Computed values

* Ru(0001)-(2×2) with 0.25 ML of O in hcp sites, surface Ru atom (bonded to O and 9 Ru, and to Zr of the adsorbate; 1.2 Å below the adsorbate-free surface's top heavy atom) beside intact adsorbed Zr(NMe2)4, adsorbed at a surface density of 0.99 × 10¹⁴ per cm²: RPBE ΔSCF on r2SCAN+rVV10 geometries (remark: its lab check passed, but had no case like this) Ru 3d5/2 core-electron binding energy (CEBE) from E_F on a scale anchored to one measured line 279.88 eV, XPS chemical shift of Ru 3d5/2 from the substrate component -0.12 eV